First-principles data

When an O atom (bonded to 1 In and 3 Ga; 2.97 Å from the defect) at an O vacancy holding one H (charge +1; as H on metal; the missing O was bonded to 1 In and 2 Ga; nearest metals Ga at 1.9 Å, In at 2.5 Å, Ga at 2.9 Å, Ga at 2.9 Å and Ga at 3.3 Å) in amorphous oxide with a metal composition of In:Ga:Zn = 1:4:1 is calculated with r2SCAN (remark: such values missed their lab check; a learned potential made the glass; the sign means little, as η is near 1), the oxygen-17 quadrupolar coupling C_Q is 2.15 MHz and the quadrupolar asymmetry parameter η_Q is 0.91. We ran ωB97M-V//r2SCAN+rVV10 on the etch step *Zr + *OH + HCl(g) → *Zr-Cl + H2O(g) (HCl turning OH into H2O; once the site has reacted with 1 HCl) on bare (-111) surface of monoclinic ZrO2 (1.33 nm² slab cell) (remark: not checked against measurements) and found that its reaction barrier with respect to the adsorbed reactant is 0.06 eV, its ΔE_TS (relative to the separated reactants) is -0.39 eV and its reverse activation barrier relative to the adsorbed products is 0.48 eV. We ran r2SCAN on a Zn atom (bonded to 4 O at 1.90 to 2.14 Å) in amorphous oxide with a metal composition of In:Ga:Zn = 3:1:1 (no defects, quench #4) (remark: such values missed their lab check; a learned potential made the glass) and found that its C_Q (e²qQ/h) of ⁶⁷Zn is 26.0 MHz and its quadrupolar asymmetry parameter η_Q is 0.64. We ran r2SCAN+rVV10 on the reaction [C6H17N2Si]* + Ru(chd)(CO)3 → [C6H17N2Si]Ru(chd)(CO)2* + CO (Ru(chd)(CO)3 = tricarbonyl(1,3-cyclohexadiene)ruthenium) at a full inhibitor layer of bis(dimethylamino)dimethylsilane (bound by SiMe2(NMe2)2 → SiC6H17N2* + ½ H2; 1.9 per nm²) on clean Ru(0001) (in-plane cell area 1.57 nm²) (remark: not checked against measurements; a spectator ligand has slipped on or left its metal; from a constrained structure, not a true saddle; the true top may be higher) and found that its saddle-point energy relative to the isolated reactants is 1.43 eV and its energy barrier with respect to the adsorbed state is 2.03 eV. When CHNH2* dissociation into NH2* and CH* on the Co/Si-terminated CoSi2(110) surface is calculated with harmonic transition-state theory on RPBE//rev-vdW-DF2, the log10 of the forward rate coefficient in s⁻¹ at 200 °C is 1.0, the log10 of the forward rate coefficient in s⁻¹ at 300 °C is 3.2, the log10 of the forward rate coefficient in s⁻¹ at 400 °C is 4.7 and the log10 k_b (s⁻¹ per site, unit coverages) at 300 °C is -4.0. We ran r2SCAN+rVV10//rev-vdW-DF2 on CHOH(a) → COH(a) + H(a) on TiN(100)-N/Ti (remark: not checked against measurements) and found that its ΔE of reaction with adsorbates at infinite separation is 1.00 eV. When a missing Ga atom in GaN (lowest-energy configuration for each charge state) is calculated with r2SCAN (remark: the spin is unsure; not checked against measurements), the (0/1+) level relative to the valence band maximum is 0.02 eV, the pressure coefficient of the (+1/0) transition level relative to the valence band maximum is -21 meV/GPa and the pressure coefficient of E_C − ε(+1/0) is 56 meV/GPa. We ran r2SCAN on Sc-alloyed layered hexagonal AlN (buckling fixed at zero) with an overall Sc cation fraction of 33.3% and doped and undoped layers alternating along the c axis (fully relaxed Al32Sc16N48 supercell) (remark: the same calculation in HSE06 missed its lab check) and found that its calculated band-gap energy (counting any defect levels) is 2.53 eV. When a single Cu adatom at a close-packed Cu(100) step with Ti occupying half of the edge sites in alternation is calculated with transition-state theory on r2SCAN+rVV10 with PBEsol's prefactor (remark: this method missed its lab check on barriers; the added element's arrangement is assumed), the hop-over (roll-over) step-descent rate per path at 25 °C is 11 s⁻¹, the hop-over (roll-over) step-descent rate per path at 100 °C is 2300 s⁻¹, the hop-over (roll-over) step-descent rate per path at 250 °C is 1.1e+06 s⁻¹ and the hop-over (roll-over) step-descent rate per path at 400 °C is 3.2e+07 s⁻¹. When the transition state for diffusion of S into the Si-terminated tetragonal MoSi2(112) surface (S coverage 1.2 atoms/nm², between the most stable subsurface sites at depths of up to 2.15 Å and 2.15–4.3 Å) is calculated with rev-vdW-DF2 (remark: the saddle leads to a state with a displaced host atom), the vertical offset of S above the highest atoms of the clean substrate is -3.85 Å, the S–Si nearest-neighbour distance is 2.16 Å, the S–Mo nearest-neighbour distance is 2.27 Å and the partial charge on S from Bader analysis is -1.50 e. When the ionizing electron–Mo(PF3)2 collision producing Mo(PF3) + PF3⁺ + 2e in the gas phase is calculated with B2GP-PLYP-D3(BJ)//ωB97X-D3(BJ) (remark: not checked against measurements; a ground state's spin is unsure), the 0 K thermochemical threshold energy is 13.08 eV. We ran r2SCAN+rVV10 on Zr single atom on pristine 1T-phase TiS2 monolayer, free-standing (adsorption minimum, periodically repeated 48-atom sheet) and found that its work function of the atom-bearing side is 4.68 eV. When *SiClF → *SiF + *Cl on NbSi2(10-12) (Si-terminated) is calculated with r2SCAN+rVV10//rev-vdW-DF2 (remark: not checked against measurements), the ΔE of reaction with adsorbates at infinite separation is -0.85 eV. When gaseous IMe (name: 1,3-dimethylimidazol-2-ylidene) is calculated with binary-encounter-Bethe (BEB) theory on Hartree-Fock orbitals with an ωB97M-V threshold (remark: not checked against measurements), the electron-impact ionisation rate coefficient for Maxwellian electrons at kT = 2 eV is 5.8e-16 m³/s, the electron-impact ionisation rate coefficient for Maxwellian electrons at kT = 3 eV is 3.7e-15 m³/s, the electron-impact ionisation rate coefficient for Maxwellian electrons at kT = 5 eV is 2.1e-14 m³/s and the electron-impact ionisation rate coefficient for Maxwellian electrons at kT = 10 eV is 1e-13 m³/s. When a 5-layer stack of BN in Ab Bc Ca Bc Cb stacking (anion positions in capital letters, lowest atomic plane first) is calculated with optB86b-vdW (remark: not checked against measurements), the ΔV (electrostatic potential averaged over atomic sites, layer 2 − layer 1, counted from the bottom) is 163.2 mV, the ΔV (electrostatic potential averaged over atomic sites, layer 3 − layer 2, counted from the bottom) is 141.0 mV, the ΔV (electrostatic potential averaged over atomic sites, layer 4 − layer 3, counted from the bottom) is -137.6 mV and the ΔV (electrostatic potential averaged over atomic sites, layer 5 − layer 4, counted from the bottom) is -26.0 mV. When an F atom (bonded to Si, and to Hf of the surface) of intact adsorbed SiF4 on amorphous HfO2 with 6.7 OH per nm² (coverage 0.84 per nm²) is calculated with PBEsol ΔSCF on r2SCAN+rVV10 geometries (remark: its lab check passed, but had no case like this; one small patch, and a learned potential made the glass), the F 1s core ionization energy (relative to the vacuum level of the surface with no adsorbate, calibrated using one experimental peak) is 690.14 eV.